{"compound": "Al7BN8", "space_group": "Cm", "system": "Y substitutional on Al (Y_Al), chemically ordered alloy, 4b site, 4 N neighbors, mean bond length 1.90 Å", "method": "HSE06", "remark": "this charge state isn't settled", "Y off-site displacement, q = 0 [Å]": 0.19}
{"compound": "HfZrO4", "space_group": "P21", "system": "Y substitutional on Zr (Y_Zr), ordered phase of the alloy", "method": "HSE06", "Y off-site displacement, q = +1 [Å]": 0.08}